DFT results

Ni12AlAs3 [P4/mmm] by PBEsol -> compression modulus 210 GPa
Zr3Ta3SiGe2 [P-6] by PET-OMAD-S (machine-learned potential) -> compression modulus 155 GPa
orthorhombic PtAg4Cu3 [Pmmm] by SevenNet-0 (machine-learned potential) -> compression modulus 107 GPa
monoclinic In2Ga2Al2PN5 [C2] by PET-OMat-S (machine-learned potential) -> compression modulus 133 GPa
Sr2Bi3 [Immm] by r2SCAN -> compression modulus 38 GPa
orthorhombic Mg2Pd5Al [Pbam] by EAM (force field) (remark: doubtful: it relaxed to a cell whose proportions differ from the given one's by over 8%) -> compression modulus 124 GPa
tetragonal Mg3AuAg2 [P4/mmm] by PBEsol -> compression modulus 79 GPa
Zr2Pd2AlSb [I-42d] by PBEsol -> compression modulus 131 GPa
tetragonal Hf2CoN2 [I4/mmm] by r2SCAN -> compression modulus 267 GPa
orthorhombic CsClF2 [Pnnm] by PBEsol -> compression modulus 12 GPa
orthorhombic MoSeTe [Pnnm] by rVV10 -> compression modulus 44 GPa
orthorhombic Au2InSn [Pmmn] by PET-OMAD-S (machine-learned potential) -> compression modulus 84 GPa
Sr5O4 [I4/m] by SevenNet-0 (machine-learned potential) -> compression modulus 55 GPa
tetragonal MgTaPt2 [P4/mmm] by MACE-MPA-0 (machine-learned potential) -> compression modulus 152 GPa
orthorhombic Zn4SSe2Te [Amm2] by r2SCAN -> compression modulus 63 GPa
PdAu6In2 [C2/m] by PBEsol -> compression modulus 150 GPa
hexagonal Ti4C3Ge [P63/mmc] by HSE06 -> compression modulus 211 GPa
Fe2PtNi4 [Cm] by EAM (force field) -> compression modulus 171 GPa
tetragonal LaRuSn3 [I4mm] by PET-OMat-S (machine-learned potential) -> compression modulus 72 GPa
monoclinic Cs4RhO4 [C2/m] by PBEsol -> compression modulus 26 GPa
hexagonal BaRh3Ge2 [P6/mmm] by HSEsol -> compression modulus 151 GPa
orthorhombic Fe3B4 [Immm] by PBEsol -> compression modulus 294 GPa
Ca2Ru4B2SnSi3 [I4mm] by PET-OMat-S (machine-learned potential) -> compression modulus 133 GPa
monoclinic BaSrRu2Te2O12 [C2] by PBEsol -> compression modulus 97 GPa
tetragonal MgRh4Ge6 [I-42m] by PBEsol -> compression modulus 146 GPa
trigonal Pt2PdNi3 [P3m1] by PET-OMat-S (machine-learned potential) -> compression modulus 204 GPa
monoclinic Zn2Ge2SbP3 [C2] by PBEsol -> compression modulus 73 GPa
orthorhombic Ir3Fe3Ni [Cmcm] by PBEsol (remark: not the ground state) -> compression modulus 238 GPa
monoclinic HfZrN2 [C2/m] by SevenNet-0 (machine-learned potential) -> compression modulus 258 GPa
cubic Sm3YRh4 [Im-3m] by PET-OMat-S (machine-learned potential) -> compression modulus 99 GPa
tetragonal SrAgAl6 [P4/mmm] by PET-OMAD-S (machine-learned potential) -> compression modulus 62 GPa
monoclinic Sn2GeTe3Se [Cm] by PET-OMAD-S (machine-learned potential) -> compression modulus 36 GPa